| Compound | Symmetry | Case | Functional | Remark | Pair interaction energy E_int (negative values indicate attraction) [eV] |
|---|---|---|---|---|---|
| ordered Cd1.5Zn6.5AuSe6Te3 | Cm | middle one of the dopant pairs | DFT (r2SCAN) | doubtful: the reference from which the result counts may be unsound | -0.238 |
| Y3Sc2AlPN5 | P1 | middle pair | DFT-PBEsol | - | 0.107 |
| B24AuSi7 | P1 | middle one of the dopant pairs | CHGNet 0.3.0 (machine-learned potential) | doubtful: the cell isn't fully relaxed | -0.189 |
| In4Ga4Te7I | Imma | widely separated impurity pair | hybrid DFT (HSE06) | doubtful: it includes the strain energy of another functional's geometry | 0.486 |
| Nb8MoRh7 | I4mm | middle one of the dopant pairs | HISS | doubtful: it includes the strain energy of another functional's geometry | -0.300 |
| ordered Ga3.5Al3.5O6F | R-3 | widely separated impurity pair | DFT-PBEsol | doubtful | 0.317 |
| Ti6Zn5CoN2 | Cm | dopants on nearby sites | MACE-MPA-0 (machine-learned potential) | - | -0.348 |
| Ni7AgB4 | Amm2 | widely separated impurity pair | r²SCAN+SOC | doubtful: it includes the strain energy of another functional's geometry | -0.266 |
| In6GaSnP6 | R3 | widely separated impurity pair | DFT-PBEsol | - | -0.348 |
| YZr5Ti6Ir6 | P-1 | dopants on nearby sites | r²SCAN+D3(BJ) | doubtful: it includes the strain energy of another functional's geometry | -0.080 |
| Cr15Sb | Cm | middle one of the dopant pairs | DFT-PBEsol | doubtful: the cell, or its vacuum, may be too small for this result | -0.244 |
| Au2SiSb5Se6 | P1 | middle one of the dopant pairs | DFT (r2SCAN) | doubtful: it includes the strain energy of another functional's geometry | 0.118 |
| WTiMo2Se7S | P1 | middle one of the dopant pairs | rVV10 | doubtful: the reference from which the result counts may be unsound | 0.070 |
| Hf2Zr16Zn3N3 | P1 | middle pair | HSEsol | doubtful: it includes the strain energy of another functional's geometry | 0.054 |
| Cd4P7Te | P1 | widely separated impurity pair | hybrid DFT (HSE06) | doubtful: it includes the strain energy of another functional's geometry | -0.728 |
| Al21Si2P10As9 | P1 | middle pair | DFT (r2SCAN) | doubtful | -0.091 |